Computed values

compound  method  remark  result
I41/amd Sn(110) on I41/a SrZnF4(101)  r2SCAN+rVV10  -  shortest distance across 2.10 Å; interface dipole -0.359 eV
CaPdF₆ (112̄0) covered by MgTe (101̄0), coincidence cell 3  r2SCAN+rVV10 with HSE06 band edges  -  valence offset (film less substrate) 3.00 eV; conduction offset (film less substrate) 1.68 eV
β-Al₀.₂₅In₀.₂₅Ga₁.₅O₃/β-(InₓGa₁₋ₓ)₂O₃ (x = 0.125) interface, strained to β-Ga₂O₃ (2̄01)  a dielectric-dependent hybrid + SOC  this method failed a lab check: barrier for holes  hole barrier from the first layer into the second -0.0255 eV
K (100) on a Ge (100) substrate, coincidence cell 3  r2SCAN+rVV10  -  shortest distance across 3.11 Å; interface dipole -2.43 eV